Calculated properties

compound & space group & theory & absorption cross section per particle volume (C_abs/V) for a small sphere immersed in water, 400 to 700 nm [μm²/μm³] & absorption cross section per particle volume (C_abs/V) for a small sphere immersed in water, 700 to 1350 nm [μm²/μm³] \\
\hline
Y2Rh3CuGa4 & P-4m2, no. 115 & r²SCAN & 21 & 4.8 \\